First-principles data

Compound  Case  Theory  Remark  Lower limit of log10 of the uptake-rate ratio W(110)/Si3N4 at 150 °C  Upper limit of the log10 uptake-rate ratio W(110)/Si3N4 at 150 °C
uncovered W(110) vs. NH2/NH-terminated amorphous Si3N4 (4.3 and 4.3 per nm² respectively)  initial uptake of bis(tert-butylimido)bis(dimethylamido)molybdenum after the inhibitor trimethoxy(propyl)silane (100 Pa; a layer with a one-molecule gap in each cell wherever it stays), precursor at 10 Pa  transition-state theory on rev-vdW-DF2//r²SCAN+rVV10 (no better than guessing on published processes)  this method missed its lab check on sticking probabilities; first steps on ideal surfaces, not a film's selectivity; one patch of a glass that a learned potential made; the limits are for a further step that takes 1 s or no time; the slab has a lower form; this approach missed its lab check on selectivity  0.1  6.9